Computed values

Formula  Case  Functional  Remark  N 1s XPS binding energy referred to the vacuum level of the surface before adsorption and calibrated to a single measured peak [eV]
(101) face of alpha-cristobalite SiO₂ carrying 4.9 hydroxyls per square nanometre as single silanols  N atom (in C4H13N2OZr; bonded to 2 C and Zr; accepting an H bond from O; one of 2 alike) of the adsorbed product of the step O-Zr(NMe2)3* + H2O → O-Zr(NMe2)2(OH)* + HNMe2 (earlier: Zr(NMe2)4 binds at O-H and loses NMe2 as HNMe2), coverage 0.61 per nm²  r2SCAN ΔSCF on r2SCAN+rVV10 geometries  its lab check passed, but had no case like this; the product may have lower forms  403.42